Computed values

According to r2SCAN meta-GGA, PtPbO₄ (space group I4₁md, no. 109) (in the SnPtO₄ lattice) has a lowest zone-centre optic mode frequency (negative when imaginary) of -150.3 cm-1.

According to SevenNet-l3i5 (machine-learned potential), PtLaGe₂As (space group I4mm, no. 107) (remark: doubtful: it relaxed to a cell whose proportions differ from the given one's by over 8%) has a lowest zone-centre optic mode frequency (negative when imaginary) of 25.65 cm-1.

According to DFT-LDA, Y₂Se₂Te (space group Immm, no. 71) has a lowest zone-centre optic mode frequency (negative when imaginary) of 35.73 cm-1.

At the GGA-PBEsol level, MgZr₂ScN (space group P4/mmm, no. 123) (+1.6% (001) biaxial strain) shows a lowest zone-centre optic mode frequency (negative when imaginary) of 177.5 cm-1.

According to SevenNet-0 (machine-learned potential), MoCdF₆ (space group R-3, no. 148) has a lowest zone-centre optic mode frequency (negative when imaginary) of -191.6 cm-1.

According to HISS, MgSO₄ (space group I-4, no. 82) has a lowest zone-centre optic mode frequency (negative when imaginary) of 71.12 cm-1.

According to PET-OMat-S (machine-learned potential), In4AsSb3 (space group Pmm2) (+2% biaxial strain in the (001) plane) has a lowest zone-centre optic mode frequency (negative when imaginary) of 38.02 cm-1.

According to PET-MAD-S 1.6+D3(BJ) (machine-learned potential), ordered SbSeBr₀.₇₅Cl₀.₂₅ (space group Cm, no. 8) has a lowest zone-centre optic mode frequency (negative when imaginary) of 24.49 cm-1.

At the HSE06 hybrid DFT level, SnSc₂PbO₆ (space group R3, no. 146) shows a lowest zone-centre optic mode frequency (negative when imaginary) of 80.52 cm-1.

According to r2SCAN+rVV10, α-GeS has a lowest zone-centre optic mode frequency (negative when imaginary) of 43.88 cm-1.

According to GGA-PBEsol, TaNbMoRh (space group F-43m) has a lowest zone-centre optic mode frequency (negative when imaginary) of 148.5 cm-1, a λ_ep of 0.925 and an electron mean free path λ (300 K) of 2.626 nm.

At the HSE06 hybrid DFT level, MgCd2Zn4O7 (space group Cm) (-1% biaxial strain in the (001) plane) shows a lowest zone-centre optic mode frequency (negative when imaginary) of 32.83 cm-1.

According to MACE-MPA-0 (machine-learned potential), MoTa₃Si₂ (space group Fmm2, no. 42) has a lowest zone-centre optic mode frequency (negative when imaginary) of 85.62 cm-1.

At the MACE-MPA-0 (machine-learned potential) level, Al₃Zr₂Ge (space group Pmm2, no. 25) shows a lowest zone-centre optic mode frequency (negative when imaginary) of 98.13 cm-1.

At the MACE-MPA-0 (machine-learned potential) level, La₂MgCa (space group Fm-3m, no. 225) shows a lowest zone-centre optic mode frequency (negative when imaginary) of 91.61 cm-1.

According to PET-OMat-S (machine-learned potential), Pt₄VMnMo₂ (space group Cmmm, no. 65) has a lowest zone-centre optic mode frequency (negative when imaginary) of 74.81 cm-1.

According to r2SCAN+D3(BJ), AuAsS (space group Cm, no. 8) has a lowest zone-centre optic mode frequency (negative when imaginary) of 67.05 cm-1.

According to HSE06 hybrid DFT, full-Heusler GaRu₂Ti has a lowest zone-centre optic mode frequency (negative when imaginary) of 187.4 cm-1.

According to r2SCAN+D3(BJ), TiHf₂Se₄Te₂ (space group C2/m, no. 12) has a lowest zone-centre optic mode frequency (negative when imaginary) of 49.73 cm-1.

According to r2SCAN meta-GGA, Ag₃LiI₄ (space group I-42m, no. 121) (+3% (001) biaxial strain, out-of-plane dimension fixed) has a lowest zone-centre optic mode frequency (negative when imaginary) of 29.23 cm-1, a direction-averaged optical dielectric constant of 3.996, a directionally averaged long-wavelength refractive index of 1.999 and a birefringence Δn (n_e − n_o) of -0.017.

According to r2SCAN meta-GGA, ordered Hg₀.₄Zn₀.₆S (space group R3m, no. 160) has a lowest zone-centre optic mode frequency (negative when imaginary) of 21.77 cm-1.

According to HSE06 hybrid DFT, Sn5SSe4 (space group I4/mmm) has a lowest zone-centre optic mode frequency (negative when imaginary) of -91.01 cm-1.

According to r2SCAN meta-GGA, HgMg2SSe2 (space group P3m1) has a lowest zone-centre optic mode frequency (negative when imaginary) of 28.41 cm-1.

At the GGA-PBEsol level, Rb₂SF₄Cl₂ (space group I4/mmm, no. 139) (in the Cs₂SF₄Cl₂ lattice) shows a lowest zone-centre optic mode frequency (negative when imaginary) of 36.48 cm-1, a direction-averaged optical dielectric constant of 2.337, a directionally averaged long-wavelength refractive index of 1.529 and a birefringence Δn (n_e − n_o) of 0.218.

At the SevenNet-0 (machine-learned potential) level, ordered In₀.₇₅Ga₀.₂₅P₀.₅Sb₀.₅ (space group R3m, no. 160) (+3.6% (0001) biaxial strain, out-of-plane dimension fixed) shows a lowest zone-centre optic mode frequency (negative when imaginary) of 30.96 cm-1.

According to GGA-PBEsol, Mg2ScPd (space group F-43m) has a lowest zone-centre optic mode frequency (negative when imaginary) of 104.2 cm-1, a λ_ep of 0.384 and an electron mean free path λ (300 K) of 4.451 nm.

According to r2SCAN meta-GGA, PdCaP₂O₆ (space group R3, no. 146) has a lowest zone-centre optic mode frequency (negative when imaginary) of 76.92 cm-1, a direction-averaged optical dielectric constant of 3.051 and a directionally averaged long-wavelength refractive index of 1.747.

At the PET-OMat-S (machine-learned potential) level, Ta3AuZn2 (space group P4/mmm) (on the lattice of Ta3CuZn2) shows a lowest zone-centre optic mode frequency (negative when imaginary) of 76.09 cm-1.

According to r2SCAN meta-GGA, CuAu₃ (space group I4/mmm, no. 139) (+1.2% (100) biaxial strain) has a lowest zone-centre optic mode frequency (negative when imaginary) of 70.45 cm-1.

According to GFN1-xTB (tight binding), cubic TiS₂ has a lowest zone-centre optic mode frequency (negative when imaginary) of 25.73 cm-1.

According to GGA-PBEsol, Al₇Ti (space group Fm-3m, no. 225) has a lowest zone-centre optic mode frequency (negative when imaginary) of 128.7 cm-1, a λ_ep of 0.609 and an electron mean free path λ (300 K) of 5.361 nm.

According to HSE06 hybrid DFT, Ba₄N₂HI (space group R-3m, no. 166) has a lowest zone-centre optic mode frequency (negative when imaginary) of 24.31 cm-1.